formula & functional & volume [Å³ per atom] \\
\hline
ilmenite MnCoO3 & r²SCAN+U & 9.7 \\